First-principles data

With r2SCAN+SOC, we obtain for a B dopant on a N site (BN) (next to 3 Hf and 3 Nb) in HfN2Nb in P-6m2 (substituted fraction x = 1/24) (remark: doubtful: it includes the strain energy of another functional's geometry) a substitution energy E_sub of 2.10 eV.

Calculations on Si substituting for As in Ga4N3As in Pm (1 in 4) with GGA-PBEsol yield a substitution energy E_sub of 0.52 eV.

With r2SCAN meta-GGA, we obtain for Co substituting for Ga in AgGaTe2 in I-42d (1 in 8) (remark: doubtful: it includes the strain energy of another functional's geometry) a substitution energy E_sub of 1.42 eV.

With HSE06 hybrid DFT, we obtain for an In dopant on a Sn site (InSn) in Hg3Se4Sn in I-42m (substituted fraction x = 1/4) a substitution energy E_sub of -0.64 eV.

Calculations on a Cr dopant on a Ta site (CrTa) in 1T-S2Ta (substituted fraction x = 1/9) with GGA-PBEsol (remark: doubtful: it includes the strain energy of another functional's geometry) yield a substitution energy E_sub of 1.21 eV.

Calculations on a P dopant on a Pd site (PPd) in kotulskite (PdTe) in P6_3/mmc (substituted fraction x = 1/16) with HSE06 hybrid DFT yield a substitution energy E_sub of 2.19 eV.

With PET-OMAD-S (machine-learned potential), we obtain for Ge substituting for Ga (next to 3 N) in Ga3Al3N2P4 in Pm (1 in 6) a substitution energy E_sub of 1.27 eV.

Calculations on a Pb dopant on an In site (PbIn) in AgInZr2 in I4/mmm (substituted fraction x = 1/8) with r2SCAN meta-GGA yield a substitution energy E_sub of 0.12 eV.